According to B2GP-PLYP-D3(BJ)//ωB97X-D3(BJ), the gas-phase ion-pair formation e⁻ + WF6(SMe2) → WF6⁻ + Me2S⁺ + e⁻ (remark: not checked against measurements) has a thermochemical threshold energy at 0 K of 5.69 eV. At the PBE0-D3(BJ)//ωB97X-D3(BJ) level, the gas-phase ion-pair formation e⁻ + IrCp(CO)(PMe3) → Ir(CO)(PMe3)⁺ + Cp⁻ + e⁻ (remark: not checked against measurements) shows a thermochemical threshold energy at 0 K of 8.89 eV. At the ωB97M-V//ωB97X-D3(BJ) level, the NbOCl + Cl⁺ + 2e⁻ channel in the electron ionization of gas-phase NbOCl2 (remark: not checked against measurements) shows a thermochemical threshold energy at 0 K of 17.80 eV. According to B2GP-PLYP-D3(BJ)//ωB97X-D3(BJ), the formation of the CH3⁺/F⁻ ion pair in electron collisions with free CH3F molecules (remark: not checked against measurements) has a thermochemical threshold energy at 0 K of 11.04 eV. According to B2GP-PLYP-D3(BJ)//ωB97X-D3(BJ), electron ionization of gaseous SiH2(CF3) with neutral loss of SiH2 to leave CF3⁺ and 2 free electrons (remark: not checked against measurements) has a thermochemical threshold energy at 0 K of 11.70 eV. At the PBE0-D3(BJ)//ωB97X-D3(BJ) level, the Mo(CO)⁻ + NH3 channel of dissociative attachment to Mo(CO)(NH3) in the gas phase (remark: not checked against measurements; a ground state's spin is unsure) shows a thermochemical threshold energy at 0 K of 0.42 eV. According to ωB97M-V//ωB97X-D3(BJ), the gas-phase ion-pair formation e⁻ + Si(iBu)Cl2 → SiCl2⁻ + iBu⁺ (rearranged) + e⁻ (remark: not checked against measurements) has a thermochemical threshold energy at 0 K of 7.09 eV. According to PBE0-D3(BJ)//ωB97X-D3(BJ), the gas-phase ion-pair process e⁻ + C2F5CN → C2F5⁺ + CN⁻ + e⁻ (parent molecule: pentafluoropropionitrile) (remark: not checked against measurements) has a thermochemical threshold energy at 0 K of 10.15 eV. According to B2GP-PLYP-D3(BJ)//ωB97X-D3(BJ), the gas-phase ion-pair formation e⁻ + BH2(OSiMe3) → BH2⁺ + OSiMe3⁻ + e⁻ (remark: not checked against measurements) has a thermochemical threshold energy at 0 K of 11.78 eV. At the PBE0-D3(BJ)//ωB97X-D3(BJ) level, the gas-phase dissociative ionization e⁻ + NiH(dmap) → NiH⁺ + dmap + 2 e⁻ (dmap: 1-dimethylamino-2-propoxo) (remark: not checked against measurements) shows a thermochemical threshold energy at 0 K of 12.04 eV. At the B2GP-PLYP-D3(BJ)//ωB97X-D3(BJ) level, dissociative electron attachment to gas-phase AlHF yielding H⁻ and AlF (remark: not checked against measurements) shows a thermochemical threshold energy at 0 K of 0.87 eV. At the r2SCAN-D4//ωB97X-D3(BJ) level, the gas-phase dissociative ionization e⁻ + Ir(MeCp) → Ir + MeCp⁺ + 2 e⁻ (remark: not checked against measurements; includes a large, rough spin-orbit shift; a ground state's spin is unsure) shows a thermochemical threshold energy at 0 K of 10.84 eV. According to B2GP-PLYP-D3(BJ)//ωB97X-D3(BJ), Sn⁻ production from gas-phase SnF by electron attachment with F atom loss (remark: not checked against measurements) has a thermochemical threshold energy at 0 K of 3.78 eV. According to CCSD(T)//ωB97X-D3(BJ), the gas-phase dissociative ionization e⁻ + AlH2(NEtMe2) → AlH2⁺ + NEtMe2 + 2 e⁻ (remark: not checked against measurements) has a thermochemical threshold energy at 0 K of 8.32 eV. At the B2GP-PLYP-D3(BJ)//ωB97X-D3(BJ) level, the gas-phase dissociative ionization e⁻ + MgCl(NMe2) → Mg(NMe2)⁺ + Cl + 2 e⁻ (remark: not checked against measurements; a ground state's spin is unsure) shows a thermochemical threshold energy at 0 K of 11.62 eV. At the ωB97M-V//ωB97X-D3(BJ) level, the AlF3⁺ + AlF3 + 2e⁻ product channel of electron collisions with (AlF3)2 in the gas phase (remark: not checked against measurements; unsure, as CCSD(T) disagrees) shows a thermochemical threshold energy at 0 K of 16.24 eV.